When the reaction MoO2Cl2 → MoOCl2* + O* at a full inhibitor layer of trimethoxy(propyl)silane (bound by Si(nPr)(OMe)3 → SiC6H15O3* + ½ H2; 1.9 per nm²) on bare Ru(0001) (1.57 nm² cell) is calculated with r²SCAN+rVV10 (remark: the inhibitors move aside, over an unknown barrier), the q<sub>B</sub>(reacting Ru, TS) from Bader charge analysis is 0.10 e, the q<sub>B</sub>(reacting Mo, TS) from Bader charge analysis is 1.65 e and the q<sub>B</sub>(reacting O, TS) from Bader charge analysis is -1.02 e.